α-cristobalite SiO2(101) with 4.9 Q³ silanols/nm², C atom (in C4H10Al; bonded to 3 H and C; 1.5 Å above the adsorbate-free surface's top heavy atom) of the adsorbed product of the step O-H* + AlEt3 → O-AlEt2* + C2H6, at a coverage of 0.61/nm² | r²SCAN ΔSCF on r²SCAN+rVV10 geometries (remark: not checked against measurements; the product may have lower forms) | core-level C 1s binding-energy shift (relative to C bonded to 3 H and C in gaseous AlEt3) -0.89 eV | initial-state part of the C 1s shift (relative to C bonded to 3 H and C in gaseous AlEt3) -0.22 eV | final-state (screening) part of the C 1s shift (relative to C bonded to 3 H and C in gaseous AlEt3) -0.67 eV
bare Ru(0001), C atom (in C2H5; bonded to 2 H and C, and to 2 Ru of the surface) of reacted EtI (split into C2H5 (on Ru) and I (on Ru)), coverage 0.99 per nm² | PBEsol ΔSCF on r²SCAN+rVV10 geometries (remark: not checked against measurements; other products may be lower) | core-level C 1s binding-energy shift (relative to C bonded to 2 H, C and I in gaseous EtI, after adding the adsorbate-free surface's work function) -2.38 eV